DFT results

* GaAl7N8 [Cm], Mo_i center, ordered alloy: r²SCAN shortest Mo–N bond length, q = +3 2.05 angstrom, shortest Mo–N bond length, q = +2 2.06 angstrom, shortest Mo–N bond length, q = +1 2.17 angstrom, shortest Mo–N bond length, q = 0 2.22 angstrom, shortest Mo–N bond length, q = -1 2.26 angstrom, shortest Mo–N bond length, q = -2 2.26 angstrom